Calculated properties

Compound & Case & Method & Remark & Result \\
\hline
hydrolysis of the Si–Cl bond in Si(SiH$_{3}$)$_{3}$–Cl (a cluster model of halogen-etched silicon) in aqueous solution & associative pathway in pure water, 4 extra explicit H2O & ωB97M-V/C-PCM//B3LYP-D4 & this method missed its lab check & Gibbs energy barrier at 25 °C (largest rise from the reactants or any minimum reached first) 35.0 kJ/mol; log10 of the Eyring rate per bond in s⁻¹ (25 °C, in pure water) 6.7 \\
HF-induced splitting of Ge(SiH$_{3}$)$_{2}$(OH)-SiH$_{3}$ (SiGe model cluster) at its Ge–Si bond with H$_{3}$O⁺ as co-reactant under aqueous conditions & 3 more waters included explicitly, 1 mol dm⁻³ etchant with its components already associated, proceeds directly with no adduct & ωB97M-V/C-PCM//B3LYP-D4 & this method missed its lab check; ωB97M-V's barriers for Ge and SiGe are far above those from measured etch rates & Gibbs energy barrier at 25 °C (largest rise from the reactants or any minimum reached first) 171.1 kJ/mol; log10 of the Eyring rate per bond in s⁻¹ (25 °C, 1 mol/L of preassociated etchant) -17.2 \\
the aqueous oxidation of the Ge-Si bond of Ge(OH)2-Si on an edge of a ten-atom cage cut from silicon and capped with H, as on a (100) face, with Si elsewhere (a cluster model of SiGe) by peracetic acid & 3 further explicit waters, etchant at 1 mol/L, multistep oxidation & r2SCAN-D4/SMD//B3LYP-D4 & this method missed its lab check; ωB97M-V's barriers for Ge and SiGe are far above those from measured etch rates & Gibbs energy barrier at 25 °C (largest rise from the reactants or any minimum reached first) 86.1 kJ/mol; log10 of the Eyring rate per bond in s⁻¹ (25 °C, 1 mol/L of etchant) -2.3 \\
the aqueous cleavage of the Si-C bond of Si(OH)3-CH3 (a cluster model of a low-k organosilicate) by HF & no further explicit waters, etchant at 1 mol/L, associative path & DLPNO-CCSD(T)/CBS//B3LYP-D4 plus ωB97M-V/SMD solvation & this method missed its lab check & Gibbs energy barrier at 25 °C (largest rise from the reactants or any minimum reached first) 167.0 kJ/mol; log10 of the Eyring rate per bond in s⁻¹ (25 °C, 1 mol/L of etchant) -16.5 \\
cleavage of the W–O bond by HCl in water for the WO$_{2}$(OH)-OWO$_{2}$OH cluster model of WO$_{3}$ & 1 M preassembled etchant plus 3 more explicit water molecules, initial binding of the incoming ligand at the metal, not the lowest channel identified & r2SCAN-D4/SMD//B3LYP-D4 & this method missed its lab check; the metal has fewer neighbors than in many solids, so may react far more easily than its film; the metal may hold too few waters; ωB97M-V's barriers on metals are below measured ones; forms with a further bridge, which can be much lower, were left out & Gibbs energy barrier at 25 °C (largest rise from the reactants or any minimum reached first) 49.0 kJ/mol \\
wet hydrolysis step breaking the Si–C bond of SiF$_{3}$–CH$_{2}$NH$_{2}$, a low-k film cluster model with or without prior plasma exposure & associative pathway in pure water, 3 extra explicit H2O & r2SCAN-D4/SMD//B3LYP-D4 & this method missed its lab check & Gibbs energy barrier at 25 °C (largest rise from the reactants or any minimum reached first) 123.9 kJ/mol; log10 of the Eyring rate per bond in s⁻¹ (25 °C, in pure water) -8.9 \\
cleavage of the Ti–O bond by H$_{3}$PO$_{4}$ in water for the Ti(OH)F$_{2}$-OTi(OH)$_{3}$ cluster model of TiO$_{2}$ & 1 M etchant, 3 extra explicit solvent waters, competing path to the lowest found, bond from metal to incoming group forms first & PBE0-D3(BJ)/SMD//B3LYP-D4 & this method missed its lab check; the metal has fewer neighbors than in many solids, so may react far more easily than its film; the metal may hold too few waters; ωB97M-V's barriers on metals are below measured ones; forms with a further bridge, which can be much lower, were left out & Gibbs energy barrier at 25 °C (largest rise from the reactants or any minimum reached first) 55.5 kJ/mol \\
Ge–N bond cleavage in GeF$_{3}$-NH$_{2}$ (a cluster model of the oxidized germanium nitride surface) by F⁻ in aqueous solution & 1 M etchant, 3 more waters treated explicitly, associative channel & r2SCAN-D4/SMD//B3LYP-D4 & this method missed its lab check & Gibbs energy barrier at 25 °C (largest rise from the reactants or any minimum reached first) 74.4 kJ/mol; log10 of the Eyring rate per bond in s⁻¹ (25 °C, 1 mol/L of etchant) -0.2 \\
breaking of an edge Si-H bond in Si(OH)-H by the NH$_{2}$O⁻ anion in water, on a ten-atom silicon cage with H caps mimicking a (100) face & 1 M etchant, 3 more waters treated explicitly, associative channel & ωB97M-V/SMD//B3LYP-D4 & this method missed its lab check & Gibbs energy barrier at 25 °C (largest rise from the reactants or any minimum reached first) 52.1 kJ/mol; log10 of the Eyring rate per bond in s⁻¹ (25 °C, 1 mol/L of etchant) 3.7; log10 of the second-order Eyring rate constant per bond in L mol⁻¹ s⁻¹ (25 °C, dilute limit) 7.4 \\
aqueous cleavage of the Si-C bond of SiF3-CH2SiH3 (a cluster model of SiC or SiCO) by water (helped by ethylenediamine) & 3 additional explicit H₂O, etchant at 1 mol L⁻¹, alternative pathway (associative) rather than the lowest found & LC-ωPBE-D3(BJ)/SMD//B3LYP-D4 & this method missed its lab check & Gibbs energy barrier at 25 °C (largest rise from the reactants or any minimum reached first) 146.4 kJ/mol \\
Y-O bond-breaking step in the wet etch of Y(OH)$_{2}$(H$_{2}$O)-OSi(OH)$_{3}$ (cluster model of Y silicate) by aqueous HF with H$_{3}$O⁺ & via initial addition of the incoming ligand to the metal, 1 M etchant as a preformed complex, 3 added explicit waters & ωB97M-V/SMD//B3LYP-D4 & this method missed its lab check; the metal has fewer neighbors than in many solids, so may react far more easily than its film; the metal may hold too few waters; ωB97M-V's barriers on metals are below measured ones; forms with a further bridge, which can be much lower, were left out & Gibbs energy barrier at 25 °C (largest rise from the reactants or any minimum reached first) 46.2 kJ/mol; log10 of the Eyring rate per bond in s⁻¹ (25 °C, 1 mol/L of preassociated etchant) 4.7 \\
reaction of HF(aq) with the silicon nitride model cage Si$_{4}$(NH)$_{6}$ that breaks the Si–N bond of Si(OH)-NH at one corner (remaining corners terminated with H) & 3 additional explicit H₂O, etchant at 1 mol L⁻¹, alternative pathway (associative) rather than the lowest found & ωB97M-V/C-PCM//B3LYP-D4 & this method missed its lab check; ωB97M-V's Si-N barriers are far below those from measured etch rates & Gibbs energy barrier at 25 °C (largest rise from the reactants or any minimum reached first) 32.5 kJ/mol \\
wet-etch step in which aqueous HF$_{2}$⁻ breaks the Mo-O bond of the MoO$_{3}$ cluster model MoO$_{2}$(OH)-OMoO$_{2}$OH & no explicit water beyond the model, etchant concentration 1 mol·L⁻¹, initial binding of the new group at the metal & r2SCAN-D4/SMD//B3LYP-D4 & this method missed its lab check; another path, with a much lower barrier, may be taken instead; the metal has fewer neighbors than in many solids, so may react far more easily than its film; the metal may hold too few waters; with so few waters the barrier may be far off; ωB97M-V's barriers on metals are below measured ones; forms with a further bridge, which can be much lower, were left out & Gibbs energy barrier at 25 °C (largest rise from the reactants or any minimum reached first) 12.5 kJ/mol; log10 of the Eyring rate per bond in s⁻¹ (25 °C, 1 mol/L of etchant) 10.6 \\
the aqueous oxidation of the Si-Si bond of Si(OH)-Si at a corner of a ten-atom cage cut from silicon and capped with H, as on a (111) face (a cluster model of silicon) by H2O2 with HCl & 3 further explicit waters, etchant at 1 mol/L, its parts already together, multistep oxidation & r2SCAN-D4/SMD//B3LYP-D4 & this method missed its lab check & Gibbs energy barrier at 25 °C (largest rise from the reactants or any minimum reached first) 80.8 kJ/mol; log10 of the Eyring rate per bond in s⁻¹ (25 °C, 1 mol/L of preassociated etchant) -1.4 \\
cleavage of the Si–O bond by H$_{3}$PO$_{4}$ in water for the Si(OSiH$_{3}$)F$_{2}$-OSiH$_{3}$ cluster model of SiO$_{2}$ & 1 M etchant, 2 more waters treated explicitly, associative channel & ωB97M-V/C-PCM//B3LYP-D4 & this method missed its lab check & Gibbs energy barrier at 25 °C (largest rise from the reactants or any minimum reached first) 65.6 kJ/mol; log10 of the Eyring rate per bond in s⁻¹ (25 °C, 1 mol/L of etchant) 1.3 \\
the aqueous oxidation of the Si-Si bond of Si(SiH3)F2-SiH3 (a cluster model of silicon) by H2O2 & 4 further explicit waters, etchant at 1 mol/L, multistep oxidation & r2SCAN-D4/SMD//B3LYP-D4 & this method missed its lab check & Gibbs energy barrier at 25 °C (largest rise from the reactants or any minimum reached first) 24.3 kJ/mol; log10 of the Eyring rate per bond in s⁻¹ (25 °C, 1 mol/L of etchant) 8.5 \\